DFT results

We ran HSE06 hybrid DFT on Au<sub>3</sub>Al<sub>2</sub> (0001) in No. 166 (10.3 Å film) and found that its E<sub>vac</sub> − E<sub>F</sub> is 4.33 eV.

We ran DFT (PBEsol) on a (10-10) film of Sc2FeCo3 (about 8 Å thick (on the ordered crystal's own axes), with Zr for the outermost Sc) and found that its N(E) within ~0.2 eV of E<sub>F</sub> is 1.253 states/eV per atom, its spin polarization near the Fermi level is -39.63 % and its largest single-site spin moment (m<sub>max</sub>) is 1.958 μ_B.

When V<sub>3</sub>Al (0 1 0) in No. 65 (8.5 Å film) is calculated with r2SCAN meta-GGA, the mean nearest-neighbour distance is 2.520 angstrom, the height difference between the highest and lowest nuclei in the film is 6.620 angstrom and the shortest nearest-neighbor distance is 2.455 angstrom.

We ran DFT (PBEsol) on Ni-site Zr in Cu3Au-type Ni<sub>3</sub>In (1 in 24) and found that its substitution energy is -0.71 eV.